First-principles data

formula	case	theory	remark	net s spin on the atom (in its PAW sphere) [electrons]	net p spin on the atom (in its PAW sphere) [electrons]	net d spin on the atom (in its PAW sphere) [electrons]
am-InGaZnO4	Zn atom (neighbours O at 1.92 and 2.00 Å; H at 1.62 and 1.67 Å; nearest metal Ga at 3.01 Å; 1.62 Å from the defect) at an O vacancy holding two H (charge +1; as two H on metals; the missing O was bonded to 1 Ga and 2 Zn; nearest metals Zn at 1.7 Å, Zn at 2.6 Å, Ga at 3.5 Å, Zn at 3.5 Å and Zn at 3.5 Å)	HSE06 on r2SCAN geometries	a learned potential made the glass; this form is never the stable one in HSE06	-0.018	0.049	0.049